Simulation summary

Within a collision-limit estimate on PBE0-D3(BJ), the gas-phase reaction Se(NMe2)2 → Se(NMe2) + NMe2 (remark: not checked against measurements) is found to have a log10 of an upper bound on the high-pressure rate constant in s⁻¹ (200 °C) of 1.7, a log10 of an upper bound on the high-pressure rate constant in s⁻¹ (300 °C) of 4.9 and a log10 of an upper bound on the high-pressure rate constant in s⁻¹ (400 °C) of 7.1. Within a collision-limit estimate on r2SCAN-D4//PBE0-D3(BJ), the gas-phase reaction VPh4 → VPh3 + Ph (remark: not checked against measurements) is found to have a log10 of an upper bound on the high-pressure rate constant in s⁻¹ (200 °C) of -9.4, a log10 of an upper bound on the high-pressure rate constant in s⁻¹ (300 °C) of -4.3 and a log10 of an upper bound on the high-pressure rate constant in s⁻¹ (400 °C) of -0.7.